r2SCAN run on non-crystalline Nb–Ti–Ta–O (10.8 at.% Nb, 10.8 at.% Ti, 8.4 at.% Ta and 69.9 at.% O) (remark: a learned potential made the glass) finished: static relative permittivity = 23.092
r2SCAN run on non-crystalline Zr–Y–La–O (24.6 at.% Zr, 7.7 at.% Y, 2.8 at.% La and 64.9 at.% O) (remark: a learned potential made the glass) finished: static relative permittivity = 22.765
r2SCAN run on non-crystalline Al–Ta–Hf–O (13.4 at.% Al, 11.8 at.% Ta, 8.4 at.% Hf and 66.4 at.% O) (remark: a learned potential made the glass) finished: static relative permittivity = 13.710
r2SCAN run on amorphous Y28Zr27Hf24Al21 oxide (remark: a learned potential made the glass) finished: static relative permittivity = 17.181